Within LDA, high quartz (SiO₂) ((0001)-plane biaxial strain: +2.4%) (remark: doubtful) is found to have a hole mass (harmonic mean over directions) of 2.442 m_e. Within WC, In₄P₃As [Amm2] is found to have a volume of 26 Å³/atom. Within PBEsol, SrNi₂Ge₂ [I4/mmm] (fixed CaNi₂Ge₂ cell) is found to have a mean distance to the nearest neighbour of 2.484 Å and a mean distance from the Sr site to its 16 nearest neighbours of 3.170 Å. Within PBE+U, PbCo₃Mn₄O₁₂ [R3̄] is found to have a magnetic moment of 1.1 μB/atom.